Calculated properties

[r2SCAN] Al3Ir (No. 166): cell parameter a = 2.878 angstrom, c-axis length = 25.19 angstrom, mass per unit volume = 7.531 g/cm³, mean distance to the closest neighbouring atom = 2.623 angstrom, minimum distance from Al to its nearest neighbors = 2.567 angstrom, longest Al–X distance (X = first-shell neighbor) = 2.878 angstrom